r2SCAN predicts that Pd3TlH [Pm-3m, no. 221] has a field gradient Vzz (Pd) of -4.52 ×10²¹ V/m², a field gradient's asymmetry (Pd) of 0.00, a quadrupole coupling size (Pd) of 72.1 MHz, a highest NQR line (Pd) of 21.6 MHz, a field gradient Vzz (Tl) of 0.00 ×10²¹ V/m² and a field gradient Vzz (H) of 0.00 ×10²¹ V/m². r²SCAN+rVV10 predicts that Na2ZnSn2S6 [Fdd2] has a bulk over shear modulus of 2.21, a longitudinal sound speed of 3.73 km/s, a transverse sound speed of 1.98 km/s, a mean sound speed of 2.21 km/s, a Debye temperature of 225 K and a minimum lattice thermal conductivity of 0.50 W/(m K).